The (0001) surface of RhNi3 in P63/mmc (8.2 Å film) was studied in r2SCAN, where its electron work function equals 4.99 eV.
Within optB88-vdW, a neutral vacant yttrium site in Y2AgAl8 intermetallic in P4/mmm, No. 123 (supercell size: 33 atoms) is found to have a density of states within about 0.4 eV of the Fermi energy of 0.337 states/eV per atom.
Within SevenNet-0 (machine-learned potential), the lithium mercury indium sulfide Li3Hg2In3S8 in P-4, No. 81 is found to have a Hill shear modulus of 14.57 GPa, a Young's modulus E in the Hill approximation of 38.47 GPa, a second-order elastic constant C11 of 45.92 GPa, a second-order elastic constant C12 of 28.32 GPa, a second-order elastic constant C13 of 30.71 GPa and a second-order elastic constant C33 of 49.65 GPa.
the rubidium lithium rhodium hydride Rb2LiRhH6 in P-3m1, No. 164 was studied in PET-OMat-S (machine-learned potential), where its Hill shear modulus equals 9.15 GPa, its Young's modulus E in the Hill approximation equals 22.62 GPa, its second-order elastic constant C11 equals 33.01 GPa, its second-order elastic constant C12 equals 9.94 GPa, its second-order elastic constant C13 equals -4.22 GPa and its second-order elastic constant C33 equals 60.19 GPa.
The (100) surface of cadmium mercury zinc sulfide Cd2Hg2ZnS5 in I-4m2, No. 119 (film 8.1 angstroms in thickness) was studied in PBEsol, where its surface energy γ equals 0.35 J m-2.
Within r2SCAN+D3(BJ), selenium incorporated on the sulfur sublattice (site 4 of 4) in zirconium titanium vanadium sulfide Zr2TiVS8 in P2/m, No. 10 (substituted fraction x = 1/16) is found to have a density of states within about 0.4 eV of the Fermi energy of 0.191 states/eV per atom, a spin polarisation near the Fermi level of 83.90 %, a net magnetic moment of the simulation cell (spin only) of 2 μ_B and a maximum local spin moment of 1.492 μ_B.
Within HSEsol, the (110) surface of hafnium platinum indium antimonide Hf2Pt2InSb in I-42d, No. 122 (film 6.7 angstroms in thickness) (remark: doubtful: it includes the strain energy of another functional's geometry) is found to have a surface energy γ of 2.07 J m-2.
Within TM, the (110) surface of ruthenium iridium silicide Ru2IrSi3 in P4/mmm, No. 123 (film 6.3 angstroms in thickness) is found to have an electron work function of 4.88 eV.